Compound	Space group	System	Functional	Result
AuBe7Si	P-3m1	-	r2SCAN	crystal density 5.47 g/cm³; energy relative to competing phases 176 meV atom⁻¹; crystal binding energy relative to isolated atoms 3.74 eV atom⁻¹; density of states at the Fermi energy 0.20 per eV per atom
Cu2ZnSiSe4	P-42m	interstitial H	r2SCAN, against HSE06's band edges	donor energy level below the bottom of the conduction band 0.45 eV; acceptor CTL w.r.t. VBM 0.72 eV; depth of the deepest CTL from the closest band edge 0.45 eV; formation energy of interstitial H⁺ with the Fermi level at the valence band maximum (H2 gas reference) 1.19 eV